First-principles data

Compound & Space group & System & Method & Defect formation energy (no ionic relaxation) [eV] & ΔM$_{net}$ [μB] \\
\hline
BaAgP$_{3}$O$_{9}$ & P2$_{1}$2$_{1}$2$_{1}$, #19 & neutral phosphorus-site vacancy (VP), site 4a at 0.11 0.65 0.64, P-rich & r2SCAN & 15.04 & 1 \\